Calculated properties

compound & system & theory & remark & result \\
\hline
bare GaN(10-10) & F atom (bonded to Mo; F-Mo 1.85 Å) of intact adsorbed MoF6, coverage 1.01 per nm² & r2SCAN+rVV10 & - & height h above the top non-H atom of the adsorbate-free slab 3.6 Å \\
reaction Mo((CH3)3CN)2(N(CH3)2)2(g) + 2 SiH4(g) → MoSi2(s) + 2 CH3C(CH2)CH3(g) + 2 CH3NCH2(g) + 6 H2(g) + N2(g) & - & ωB97M(2) with measured sublimation enthalpies and rev-vdW-DF2's formation energy of the solid & the same calculation in ωB97M-V missed its lab check & heat of reaction at 298 K (ΔH) 0.81 eV \\